We ran r²SCAN+U on trigonal Ba3Ni2SeO9 (#156) and found that its calculated energy gap is 1.4 eV.
We ran PET-MAD, harmonic, on a structure that the potential relaxed and DFT didn't on orthorhombic Sr3ScInSb4 (#31) and found that its minimum optical mode frequency at Γ from a machine-learning force field (MLFF, imaginary modes negative) is 29 cm⁻¹, its highest Γ-point phonon frequency without LO-TO splitting (machine-learning potential) is 247 cm⁻¹, its MLIP-predicted frequency of the softest cell-doubling mode (negative for an unstable mode) is 16 cm⁻¹, its wavenumber of the largest imaginary mode from a machine-learned force field (written as negative, 0 if absent) is 0 cm⁻¹, its highest phonon wavenumber calculated with a machine-learning force field is 247 cm⁻¹ and its mean phonon frequency ⟨ω⟩ (MLIP) is 113 cm⁻¹.
When a (001) slab of tetragonal Fe5B3 (#140) is calculated with r2SCAN, the vacuum work function is 4.9 eV.
We ran r2SCAN on rhombohedral ZrNbN2 (#166) and found that its modulus of rigidity is 158.7 GPa and its Young's modulus is 403 GPa.
When tetragonal K3TlAg4F16 (#89) is calculated with r2SCAN (remark: the magnetic order is undecided), the net magnetization is 0.0 μB/atom.
We ran r2SCAN on Ca4SnBi4 (P3m1) and found that its formation enthalpy is -0.8 eV/atom.
When monoclinic Ti4RuGe (#11) is calculated with r2SCAN, the mass per unit volume is 6.53 g/cm^3, the energy relative to the most stable decomposition products is 55 meV/atom, the cohesive energy per atom is 5.39 eV/atom and the N(EF) is 0.41 per eV per atom.
When Cr3GeC (Cmcm) (double counting: fixed, bands: pbesol, kelvin: 600) is calculated with PBEsol+DMFT at 600 K with a fixed double counting, the proportion of states on the magnetic ions at the poorer edge of the DMFT band gap, defined as 0 if the gap is absent or set by a broad band is 0.00 %.